First-principles data

Crystal & Symmetry & System & Functional & Standard deviation of the sulfur adsorption energy over the BEEF-vdW ensemble [eV] \\
\hline
Ti2TcSi6 & C222 & (001) surface, slab: large & the study of adsorption in BEEF-vdW (on RPBE's structures) & 0.14 \\